Formula, Case, Theory, Total intrinsic atomic orbital charge on the outer waters [e]
[Hf(C₄H₃O₅)(OH)(H₂O)₃] (solvent: water), "capped octahedral, singlet, ligand bound by 1 alcohol O and 2 carboxyl O; ligand, in any protonation state: L-malate", ωB97M-V/SMD//B3LYP-D4 with 12 explicit outer waters, 0.06
[Sc(C₃H₂O₄)(OH)(H₂O)₄] (solvent: water), "pentagonal bipyramidal, singlet, ligand bound by 2 carboxyl O; ligand, in any protonation state: malonate", ωB97M-V/SMD//B3LYP-D4 with 12 explicit outer waters, 0.12
[MoO(C₃H₂O₄)(OH)(H₂O)₂] (solvent: water), "octahedral, doublet, ligand bound by 2 carboxyl O; ligand, in any protonation state: malonate", ωB97M-V/SMD//B3LYP-D4 with 12 explicit outer waters, 0.14
[Ga(C₅H₇NO₄)(H₂O)₃]⁺(aq), "octahedral, singlet, ligand bound by 1 amine N and 2 carboxyl O; ligand, in any protonation state: L-glutamate", ωB97M-V/SMD//B3LYP-D4 with 12 explicit outer waters, 0.28
[V(NH₃)(H₂O)₅]²⁺ in aqueous solution, "six-coordinate octahedral, total spin 3/2", ωB97M-V/SMD//B3LYP-D4 with 12 explicit outer waters, 0.57
[TaO(C₇H₄O₃)(OH)₂(H₂O)]⁻ in aqueous solution, "octahedral, singlet, ligand bound by 1 carboxyl O and 1 phenolic O; ligand, in any protonation state: salicylate", ωB97M-V/SMD//B3LYP-D4 with 12 explicit outer waters, -0.09
[Co(C₂H₃O₂)₂(H₂O)₄]⁺(aq), "octahedral, singlet, ligand bound by 2 carboxyl O; ligand, in any protonation state: acetate", ωB97M-V/SMD//B3LYP-D4 with 12 explicit outer waters, 0.39
[Ga(C₃H₄N₂)₃(H₂O)₃]³⁺ dissolved in water, "octahedral, singlet, ligand bound by 3 ring N, protonated at ring N ×3; ligand, in any protonation state: imidazole", ωB97M-V/SMD//B3LYP-D4 with 12 explicit outer waters, 0.68